Calculated properties

Within GGA-PBEsol, Hf3Co4Ge4 (Immm) is found to have a B0 of 187 GPa. Within MACE-MPA-0 (machine-learned potential), Fe5Cd (Cmmm) is found to have a B0 of 147 GPa. GaSe2 (P1) was studied in r²SCAN, where its B0 equals 23 GPa. Within EAM (force field), Pd6Ni (C2/m) is found to have a B0 of 191 GPa. CaCu2In (R-3m) was studied in DFT-LDA, where its B0 equals 51 GPa. Within MACE-MPA-0 (machine-learned potential), AgCu5P (P4/mmm) is found to have a B0 of 111 GPa. Within SevenNet-0 (machine-learned potential), Fe2Ni3Cu (P4/mmm) is found to have a B0 of 145 GPa. Within r²SCAN, RhCu4Al5 (C2/m) is found to have a B0 of 137 GPa. Co4Cu3 (R-3m) was studied in EAM (force field), where its B0 equals 144 GPa. Within r²SCAN, Cr3Fe (Pm-3n) (remark: doubtful) is found to have a B0 of 286 GPa. Within HSE, GeSnO3 (R3m) is found to have a B0 of 122 GPa. FeAg3 (Pm-3m) was studied in GGA-PBEsol (remark: not the ground state), where its B0 equals 122 GPa. In the lab, NbO2 (I41/a) shows a bulk modulus of 235.42 GPa (tetragonal, 296 K, adiabatic, Hill average from single-crystal constants, ultrasonic pulse). Within r²SCAN, alpha-NbO2 (I4_1/a) is found to have a B0 of 238 GPa. PtBiS (P2_13) was studied in BEEF-vdW, where its B0 equals 84 GPa. MnCdZn2 (I4/mmm) was studied in DFT-LDA, where its B0 equals 108 GPa. AlSiSb (P-3m1) was studied in MACE-MPA-0 (machine-learned potential), where its B0 equals 57 GPa. Fe2Pt2PdMn2Ni (C2/m) was studied in PET-OMat-S (machine-learned potential), where its B0 equals 121 GPa. NiAg6Al (P4/mmm) was studied in r²SCAN, where its B0 equals 116 GPa. Ag2AlGaGeO6 (C2) was studied in MACE-MPA-0 (machine-learned potential), where its B0 equals 113 GPa. MnFePtNi5 (Amm2) was studied in GGA-PBEsol, where its B0 equals 220 GPa. Within MACE-MPA-0 (machine-learned potential), MnCo2In (Fm-3m) is found to have a B0 of 143 GPa. Ni2Pd5 (C2/m) was studied in MACE-MPA-0 (machine-learned potential), where its B0 equals 162 GPa. Within PET-OMAD-S (machine-learned potential), Cu2TiS3 (Cc) is found to have a B0 of 81 GPa. Within GGA-PBEsol, Ru2CuAl4 (I4/mmm) is found to have a B0 of 140 GPa. Within GGA-PBEsol, Cd2Hg2ZnSe5 (I-4m2) is found to have a B0 of 54 GPa. Rb2CaSnTe4 (I-42m) was studied in PET-OMAD-S+D3(BJ) (machine-learned potential), where its B0 equals 25 GPa. Within PET-OMAD-S (machine-learned potential), MgPb3TeSe3 (Pm) is found to have a B0 of 37 GPa. Within DFT-LDA, Ba3GeO (Pm-3m) is found to have a B0 of 47 GPa. InGeS3 (C2/m) was studied in PET-OMat-S+D3(BJ) (machine-learned potential), where its B0 equals 36 GPa. Within GGA-PBEsol, GaVS4 (Pnc2) is found to have a B0 of 89 GPa. Within DFT-LDA, Zn2STe (I-42d) is found to have a B0 of 68 GPa. Within GGA-PBEsol, Ca2TaPt4Si3 (P-4m2) is found to have a B0 of 144 GPa.